First-principles data

AgGa2Si2As5 [Imm2], temperature: 300, grain: 50 by Boltzmann equation in PET-MAD, on a structure that the potential relaxed and DFT didn't -> mean lattice thermal conductivity in grains of 50 nm at 300 K by the Boltzmann equation in a learned potential 2.69 W/(m K)
HgCdS2 [I-42d], temperature: 300, grain: 50 by Boltzmann equation in PET-MAD, on a structure that the potential relaxed and DFT didn't -> mean lattice thermal conductivity in grains of 50 nm at 300 K by the Boltzmann equation in a learned potential 0.52 W/(m K)
CaMg2BiP [P3m1], temperature: 300, grain: 50 by Boltzmann equation in PET-MAD, on a structure that the potential relaxed and DFT didn't -> mean lattice thermal conductivity in grains of 50 nm at 300 K by the Boltzmann equation in a learned potential 1.52 W/(m K)
Mg2VSbO6 [R3], temperature: 300, grain: 50 by Boltzmann equation in PET-OMat, on a structure that the potential relaxed and DFT didn't -> mean lattice thermal conductivity in grains of 50 nm at 300 K by the Boltzmann equation in a learned potential 3.97 W/(m K)